Calculated properties

When the (010) face of orthorhombic BeZnTe$_2$ (space group Pna2$_1$) (slab thickness = 16.5 Å) is calculated with HSE06, the specific surface energy is 0.30 J/m².
When the (11-20) surface of Fe2PtNi (space group R-3m) (5.2 Å film) is calculated with r2SCAN, the specific surface energy is 2.02 J/m².
We ran r2SCAN on the (11-20) surface of SrPdNiZn (space group R3m) (8.5 Å film) and found that its specific surface energy is 1.09 J/m².
When the (100) surface of ZnTa2O6 (space group Imm2) (5.6 Å film) is calculated with MACE-MPA-0 (machine-learned potential), the specific surface energy is 0.64 J/m².